First-principles data

- Ag₂Pt₄Mg₂B in I4/mmm: HISS average DOS within approximately ±0.2 eV of the Fermi level 0.199 states/eV per atom
- Sc₂CuAgSe₄ in I-42m: PET-MAD-S 1.6+D3(BJ) (machine-learned potential) arithmetic mean of the Voigt and Reuss shear moduli 8.65 GPa, E_VRH 24.76 GPa, elastic modulus C11 69.02 GPa, elastic modulus C12 60.24 GPa, elastic modulus C13 53.74 GPa, elastic modulus C33 64.52 GPa
- Zr₂HfScN in P4/mmm: r2SCAN ρ0λ along c 18.66 10⁻¹⁶ Ω m²
- GdScO2 in R-3m, at 12 GPa: PBEsol lowest optical-branch frequency at the BZ center (negative for an imaginary mode) 123.9 cm^-1